{"formula": "monoclinic AuAg7InSn", "sg": "Pm", "case": "+1.6% [001] uniaxial strain", "xc": "r2SCAN meta-GGA", "longest distance from In to its first shell of neighbours [Å]": 3.189, "mean transverse strain [%]": -0.565}
{"formula": "ZrSnS4", "sg": "P-4m2", "case": "at 1 GPa", "xc": "DFT (PBEsol)", "volume [Å³ per atom]": 20.8}
{"formula": "tetragonal ScInN2", "sg": "P4/mmm", "xc": "DFT-LDA", "formation energy [eV per atom]": -1.31}
{"formula": "tetragonal Pd6AlBi", "sg": "P4/mmm", "case": "-1.5% [001] uniaxial strain", "xc": "DFT (PBEsol)", "remark": "doubtful", "density of states within about 0.2 eV of the Fermi level [states/eV per atom]": 0.312}
{"formula": "Se", "sg": "Pmma", "case": "+1.5% biaxial strain in the (010) plane, other dimensions held", "xc": "PET-OMat-S (machine-learned potential)", "remark": "doubtful: it relaxed to a cell whose proportions differ from the given one's by over 8%", "energy relative to the unstrained cell [meV/atom]": 1.402, "mean in-plane stress, positive in tension [GPa]": 0.427}
{"formula": "orthorhombic SnSiO4", "sg": "Cmmm", "xc": "DFT (PBEsol)", "remark": "without LO-TO splitting", "highest zone-center phonon [cm⁻¹]": 826}
{"formula": "orthorhombic GaAl4P5", "sg": "Imm2", "xc": "PET-MAD-S 1.6+D3(BJ) (machine-learned potential)", "shear modulus (Hill average) [GPa]": 48.64, "Young's modulus (Hill average) [GPa]": 121.9}
{"formula": "trigonal Mo4S7Se", "sg": "P3m1", "case": "biaxially strained by -1% in the (0001) plane", "xc": "PBE+D3(BJ)", "strain normal to the (0001) plane [%]": 0.357}